N adsorbed on the Rh(111) surface with 1.9 preadsorbed EtCp ligands per nm², surface cell area 1.57 nm² by rev-vdW-DF2 → minimum adsorbate–surface N–Rh distance 1.90 angstrom